[ωB97X-D3(BJ)] gas-phase reaction CH3C(O)OH + Si(OH)3(Si(OH)3) → SiH(OH)3 + Si(OH)3(OC(O)(CH3)), second reactant: a molecular model of an oxygen vacancy, which is an Si-Si bond; surface modeled: silica: reacting H-O bond length in reactant 1 = 0.97 Å, Mayer bond order of the reacting H-O bond in the first reactant = 0.95, Si-Si bond length (reacting bond, second reactant) = 2.32 Å, bond order (Mayer) of the second reactant's Si-Si bond involved in the reaction = 0.88, partial atomic charge (Hirshfeld) on the reacting silicon of the second reactant = 0.42 e
[ωB97X-D3(BJ)] transition state of the gas-phase reaction Hf(CH3O)(MeCp)2(CH3) + cyclo[NHSiH2NHSiH2] → Hf(cyclo[NSiH2NHSiH2])(MeCp)2(CH3) + CH3OH, singlet path; second reactant: a molecular model of a silazane ring of two Si; surface modeled: silicon nitride: length of the forming H–O bond = 1.20 Å, Mayer bond order between the bond-forming H and O atoms = 0.46
[ωB97X-D3(BJ)] transition state for Si(CH3)3(OCH3) + SiH3OH → Si(CH3)3(OSiH3) + CH3OH in the gas phase, singlet path; second reactant: a molecular model of a lone silanol, in its smallest model; surface modeled: silica: length of the forming H–O bond = 1.06 Å, Mayer bond order between the bond-forming H and O atoms = 0.69
[ωB97X-D3(BJ)] the gas-phase reaction CH3C(O)OH + Si(OH)(OSiH3)3 → H2O + Si(OSiH3)3(OC(O)(CH3)), second reactant: a molecular model of a lone silanol; surface modeled: silica: d(H–O) of the new bond in the first product = 0.96 Å, Mayer bond index for the H-O bond formed in the first product = 1.00, r_Si–O (new bond in product 2) = 1.68 Å, MBO of the newly formed Si–O bond in product 2 = 1.11, partial atomic charge (Hirshfeld) of the reaction-center Si in product 2 = 0.62 e
[ωB97X-D3(BJ)] gas-phase complex formed between MoO2Cl2 and CH3OH prior to the addition step that gives MoO(CH3O)(OH)Cl2, singlet state: H-O bond length (bond that breaks during the reaction) = 0.97 Å, MBO of the H–O bond that breaks in the reaction = 0.94, Mo-O internuclear distance for the bond formed in going from reactants to products = 2.41 Å, bond order (Mayer) of the Mo–O bond formed on going from reactants to products = 0.24, H-O internuclear distance for the bond formed in going from reactants to products = 3.20 Å, bond order (Mayer) of the H–O bond formed on going from reactants to products = 0.00
[ωB97X-D3(BJ)] gas-phase reaction NH3 + Si(OCH3)(OSiH3)3 → Si(OH)(OSiH3)3 + CH3NH2, second reactant: a molecular model of a methoxy group; surface modeled: silica: d(H–O) of the new bond in the first product = 0.96 Å, Mayer bond index for the H-O bond formed in the first product = 0.93, r_C–N (new bond in product 2) = 1.46 Å, MBO of the newly formed C–N bond in product 2 = 1.05, C Hirshfeld charge (product 2) = -0.08 e
[ωB97X-D3(BJ)] the product complex of the gas-phase reaction H2O + SiF(OSiH3)3 → HF + Si(OH)(OSiH3)3, singlet; second reactant: a molecular model of a fluoride; surface modeled: silica: H-O bond length (bond that breaks during the reaction) = 1.67 Å, MBO of the H–O bond that breaks in the reaction = 0.09, Si-F bond length (bond that breaks during the reaction) = 3.20 Å, MBO of the Si–F bond that breaks in the reaction = 0.07, H-F internuclear distance for the bond formed in going from reactants to products = 0.95 Å, bond order (Mayer) of the H–F bond formed on going from reactants to products = 0.89
[ωB97X-D3(BJ)] product complex of the gas-phase protolysis Cu(acac)2 + HCl → Cu(acac)Cl + Hacac, doublet; Hacac: acetylacetone (enol), acac: acetylacetonate: H-O internuclear distance for the bond formed in going from reactants to products = 1.00 Å, bond order (Mayer) of the H–O bond formed on going from reactants to products = 0.90
[ωB97X-V] transition state of the gas-phase reaction MoOCl4 + Si(OH)(CH3)(OSiH3)2 → Mo(OSi(CH3)(OSiH3)2)(OH)Cl4, singlet path; second reactant: a molecular model of a silanol beside a methyl; surface modeled: a low-k organosilicate: d(H–O) of the breaking bond = 1.35 Å, H-O Mayer bond order (breaking bond) = 0.27, length of the forming Mo–O bond = 2.06 Å, Mayer bond order between the bond-forming Mo and O atoms = 0.63, length of the forming H–O bond = 1.11 Å, Mayer bond order between the bond-forming H and O atoms = 0.61
[ωB97X-D3(BJ)] the reactant complex of the gas-phase addition MoO2I2 + H2O → MoO(OH)2I2, singlet: H-O bond length (bond that breaks during the reaction) = 0.97 Å, MBO of the H–O bond that breaks in the reaction = 0.95, Mo-O internuclear distance for the bond formed in going from reactants to products = 2.39 Å, bond order (Mayer) of the Mo–O bond formed on going from reactants to products = 0.25, H-O internuclear distance for the bond formed in going from reactants to products = 3.53 Å, bond order (Mayer) of the H–O bond formed on going from reactants to products = 0.00
[ωB97X-D3(BJ)] product complex of the gas-phase reaction Hf(CH3O)3Cp + HOSiH2OSiH2OH → Hf(OSiH2OSiH2OH)(CH3O)2Cp + CH3OH, singlet; second reactant: a molecular model of a pair of neighbouring silanols; surface modeled: silica: H-O internuclear distance for the bond formed in going from reactants to products = 0.97 Å, bond order (Mayer) of the H–O bond formed on going from reactants to products = 0.93
[ωB97X-D3(BJ)] the reactant complex of the gas-phase reaction Mo(CO)5 + C6H5OH → MoH(OC6H5)(CO)5, singlet; second reactant: a molecular model of a phenolic hydroxyl; surface modeled: an oxidised carbon mask, or a resist: H-O bond length (bond that breaks during the reaction) = 0.97 Å, MBO of the H–O bond that breaks in the reaction = 0.95, Mo-H internuclear distance for the bond formed in going from reactants to products = 4.65 Å, bond order (Mayer) of the Mo–H bond formed on going from reactants to products = 0.00, Mo-O internuclear distance for the bond formed in going from reactants to products = 3.98 Å, bond order (Mayer) of the Mo–O bond formed on going from reactants to products = 0.00
[ωB97X-V] TS of the addition reaction WOF4(g) + CH3OH(g) → W(CH3O)(OH)F4(g), on the S = 0 spin surface: d(H–O) of the breaking bond = 1.25 Å, H-O Mayer bond order (breaking bond) = 0.40, length of the forming W–O bond = 2.04 Å, Mayer bond order between the bond-forming W and O atoms = 0.73, length of the forming H–O bond = 1.20 Å, Mayer bond order between the bond-forming H and O atoms = 0.49
[ωB97X-D3(BJ)] transition state of the gas-phase reaction Mo(cyclo[CH2CHCHCHCHCHCH])(CO)2 + SiH3OH → MoH(cyclo[CH2CHCHCHCHCHCH])(OSiH3)(CO)2, singlet path; second reactant: a molecular model of a lone silanol, in its smallest model; surface modeled: silica: d(H–O) of the breaking bond = 1.44 Å, H-O Mayer bond order (breaking bond) = 0.22, length of the forming Mo–H bond = 1.69 Å, Mayer bond order between the bond-forming Mo and H atoms = 0.56, length of the forming Mo–O bond = 2.18 Å, Mayer bond order between the bond-forming Mo and O atoms = 0.43
[ωB97X-D3(BJ)] the reactant complex of the gas-phase reaction Mo(CO)5 + Si(OH)2(OSiH3)2 → MoH(OSi(OH)(OSiH3)2)(CO)5, singlet; second reactant: a molecular model of a geminal silanol; surface modeled: silica: H-O bond length (bond that breaks during the reaction) = 0.96 Å, MBO of the H–O bond that breaks in the reaction = 0.91, Mo-H internuclear distance for the bond formed in going from reactants to products = 2.90 Å, bond order (Mayer) of the Mo–H bond formed on going from reactants to products = 0.00, Mo-O internuclear distance for the bond formed in going from reactants to products = 2.33 Å, bond order (Mayer) of the Mo–O bond formed on going from reactants to products = 0.17
[ωB97X-D3(BJ)] product complex of the gas-phase reaction Hf(CH3O)3Cp + SiF(OH)(OSiH3)2 → Hf(OSiF(OSiH3)2)(CH3O)2Cp + CH3OH, singlet; second reactant: a molecular model of a silanol beside a fluoride; surface modeled: silica: H-O internuclear distance for the bond formed in going from reactants to products = 0.97 Å, bond order (Mayer) of the H–O bond formed on going from reactants to products = 0.91
[ωB97X-D3(BJ)] gas-phase reaction CH3CH2OH + Si(OCH3)(OSiH3)3 → CH3OH + Si(OSiH3)3(OCH2CH3), second reactant: a molecular model of a methoxy group; surface modeled: silica: d(H–O) of the new bond in the first product = 0.96 Å, Mayer bond index for the H-O bond formed in the first product = 0.98, r_Si–O (new bond in product 2) = 1.63 Å, MBO of the newly formed Si–O bond in product 2 = 1.22, partial atomic charge (Hirshfeld) of the reaction-center Si in product 2 = 0.60 e
[ωB97X-V] transition state of the gas-phase reaction MoOF4 + SiH3OH → Mo(OSiH3)(OH)F4, singlet path; second reactant: a molecular model of a lone silanol, in its smallest model; surface modeled: silica: d(H–O) of the breaking bond = 1.30 Å, H-O Mayer bond order (breaking bond) = 0.32, length of the forming Mo–O bond = 2.05 Å, Mayer bond order between the bond-forming Mo and O atoms = 0.66, length of the forming H–O bond = 1.15 Å, Mayer bond order between the bond-forming H and O atoms = 0.56
[ωB97X-D3(BJ)] pre-reactive complex in the gas-phase reaction of Si(CH3)3(OCH3) with C6H5OH to give Si(CH3)3(OC6H5) and CH3OH, singlet; second reactant: a molecular model of a phenolic hydroxyl; surface modeled: an oxidised carbon mask, or a resist: H-O internuclear distance for the bond formed in going from reactants to products = 1.79 Å, bond order (Mayer) of the H–O bond formed on going from reactants to products = 0.05
[ωB97X-D3(BJ)] product complex of the gas-phase reaction Al(CH3CH(CH3)O)(CH3)2 + HOSiH2OSiH2OH → Al(OSiH2OSiH2OH)(CH3)2 + CH3CH(CH3)OH, singlet; second reactant: a molecular model of a pair of neighbouring silanols; surface modeled: silica: H-O internuclear distance for the bond formed in going from reactants to products = 0.99 Å, bond order (Mayer) of the H–O bond formed on going from reactants to products = 0.87
[ωB97X-D3(BJ)] reactant complex of the gas-phase reaction Ru(tmm)(CO)2 + C6H5OH → RuH(OC6H5)(tmm)(CO)2, singlet; second reactant: a molecular model of a phenolic hydroxyl; surface modeled: an oxidised carbon mask, or a resist; tmm: trimethylenemethane: H-O bond length (bond that breaks during the reaction) = 0.97 Å, MBO of the H–O bond that breaks in the reaction = 0.95, Ru-H internuclear distance for the bond formed in going from reactants to products = 4.62 Å, bond order (Mayer) of the Ru–H bond formed on going from reactants to products = 0.00, Ru-O internuclear distance for the bond formed in going from reactants to products = 3.92 Å, bond order (Mayer) of the Ru–O bond formed on going from reactants to products = 0.00
[ωB97X-D3(BJ)] vapor-phase H2O addition to WOF4 producing W(OH)2F4: d(H–O) of the broken bond in the product = 3.64 Å, Mayer bond order of the broken H-O bond in the product = 0.00, new W–O bond length in the product = 1.84 Å, Mayer bond index for the W-O bond formed in the product = 1.26, new H–O bond length in the product = 0.96 Å, Mayer bond index for the H-O bond formed in the product = 0.93
[ωB97X-D3(BJ)] gas-phase transition state leading from CH3C(O)OH and cyclic CH2SiH2CH2SiH2 to CH3SiH2CH2SiH2OC(CH3)O, singlet path; second reactant: a molecular model of a carbosilane ring of two Si; surface modeled: a low-k organosilicate: d(H–O) of the breaking bond = 1.30 Å, H-O Mayer bond order (breaking bond) = 0.39, d(Si–C) of the breaking bond = 2.06 Å, Si-C Mayer bond order (breaking bond) = 0.71, length of the forming H–C bond = 1.36 Å, Mayer bond order between the bond-forming H and C atoms = 0.45
[ωB97X-D3(BJ)] gas-phase silylation MoO2(acac)2 + SiH4 → MoO2(SiH3)(acac) + Hacac, Hacac: acetylacetone (enol), acac: acetylacetonate: r_H–O (new bond in product 2) = 1.01 Å, MBO of the newly formed H–O bond in product 2 = 0.86
[ωB97X-D3(BJ)] transition state of the gas-phase reaction CH3C(O)OH + Si(NH2)(OSiH3)3 → NH3 + Si(OSiH3)3(OC(O)(CH3)), singlet path; second reactant: a molecular model of an amino group on oxide; surface modeled: silicon oxynitride: d(H–O) of the breaking bond = 1.36 Å, H-O Mayer bond order (breaking bond) = 0.39, d(Si–N) of the breaking bond = 1.82 Å, Si-N Mayer bond order (breaking bond) = 0.92, length of the forming H–N bond = 1.16 Å, Mayer bond order between the bond-forming H and N atoms = 0.67
[ωB97X-D3(BJ)] transition state of the gas-phase reaction CH3C(O)OH + SiH(OSiH3)3 → H2 + Si(OSiH3)3(OC(O)(CH3)), singlet path; second reactant: a molecular model of a hydride; surface modeled: silica: d(H–O) of the breaking bond = 1.13 Å, H-O Mayer bond order (breaking bond) = 0.57, d(Si–H) of the breaking bond = 1.62 Å, Si-H Mayer bond order (breaking bond) = 0.59, incipient H–H bond length = 1.09 Å, Mayer bond index of the incipient H–H bond = 0.36
[ωB97X-D3(BJ)] product complex (PC) of Si(CH3)3(OCH3)(g) + HOSiH2OSiH2OH(g) → Si(CH3)3(OSiH2OSiH2OH)(g) + CH3OH(g), singlet; second reactant: a molecular model of a pair of neighbouring silanols; surface modeled: silica: H-O internuclear distance for the bond formed in going from reactants to products = 0.97 Å, bond order (Mayer) of the H–O bond formed on going from reactants to products = 0.94
[ωB97X-D3(BJ)] transition state of the gas-phase reaction CH3C(O)OH + Si(OH)(OSiH3)3 → H2O + Si(OSiH3)3(OC(O)(CH3)), singlet path; second reactant: a molecular model of a lone silanol; surface modeled: silica: d(H–O) of the breaking bond = 1.42 Å, H-O Mayer bond order (breaking bond) = 0.28, d(Si–O) of the breaking bond = 1.85 Å, Si-O Mayer bond order (breaking bond) = 0.81, length of the forming H–O bond = 1.06 Å, Mayer bond order between the bond-forming H and O atoms = 0.73
[ωB97X-D3(BJ)] gas-phase reaction CH3C(O)OH + Si(OCH3)(OSiH3)3 → CH3OH + Si(OSiH3)3(OC(O)(CH3)), second reactant: a molecular model of a methoxy group; surface modeled: silica: reacting H-O bond length in reactant 1 = 0.97 Å, Mayer bond order of the reacting H-O bond in the first reactant = 0.95, separation between the Si and O atoms of the second reactant's reacting bond = 1.62 Å, Mayer bond order of the reacting Si-O bond in the second reactant = 1.24, partial atomic charge (Hirshfeld) on the reacting silicon of the second reactant = 0.6 e
[ωB97X-D3(BJ)] the gas-phase reaction Ru(C6H6) + C6H5OH → RuH(OC6H5)(C6H6), second reactant: a molecular model of a phenolic hydroxyl; surface modeled: an oxidised carbon mask, or a resist: d(H–O) of the broken bond in the product = 2.43 Å, Mayer bond order of the broken H-O bond in the product = 0.03, new Ru–H bond length in the product = 1.61 Å, Mayer bond index for the Ru-H bond formed in the product = 0.92, new Ru–O bond length in the product = 1.93 Å, Mayer bond index for the Ru-O bond formed in the product = 0.74
[ωB97X-D3(BJ)] the transition state of the gas-phase addition MoOF4 + H2O → Mo(OH)2F4, singlet path: d(H–O) of the breaking bond = 1.27 Å, H-O Mayer bond order (breaking bond) = 0.36, length of the forming Mo–O bond = 2.05 Å, Mayer bond order between the bond-forming Mo and O atoms = 0.73, length of the forming H–O bond = 1.17 Å, Mayer bond order between the bond-forming H and O atoms = 0.52
[ωB97X-D3(BJ)] gas-phase reaction Ru(chd)(CO)2 + SiH3OH → RuH(OSiH3)(chd)(CO)2, second reactant: a molecular model of a lone silanol, in its smallest model; surface modeled: silica; chd: 1,3-cyclohexadiene (remark: the path may end in a higher isomer of the product): d(H–O) of the broken bond in the product = 3.66 Å, Mayer bond order of the broken H-O bond in the product = 0.02, new Ru–H bond length in the product = 1.59 Å, Mayer bond index for the Ru-H bond formed in the product = 0.79, new Ru–O bond length in the product = 2.13 Å, Mayer bond index for the Ru-O bond formed in the product = 0.59